With PBEsol ΔSCF on r²SCAN+rVV10 geometries, we obtain for a surface Hf atom (bonded to 3 O and 4 F, and to O of the adsorbate; 2.1 Å below the adsorbate-free surface's top heavy atom) beside intact adsorbed H2O on fluorinated (-111) surface of monoclinic HfO2 with 18.3 F atoms per nm² (coverage 0.76 per nm²) (remark: its lab check passed, but had no case like this; the surface is metastable, as it has a lower form; its calibration, in a metal, may not carry over; a bond of the surface opens; less sure for a transition metal in a compound) a Hf 4f7/2 binding energy (referenced to the vacuum level of the adsorbate-free surface, calibrated to one measured line) of 24.34 eV. Calculations on the band of the O-H stretch of weakly hydrogen-bonded OH bonded to Si (the lower in wavenumber of 2 such; one mode per cell) at the reacting site before the step O-H* + Hf(NEtMe)4 → O-Hf(NEtMe)3* + HNEtMe on α-cristobalite SiO2(101) with 4.9 single silanols per nm² (1.6 nm² cell) with PBEsol (remark: such values missed their lab check in r2SCAN+rVV10) yield a harmonic normal-mode frequency of 3493 cm⁻¹.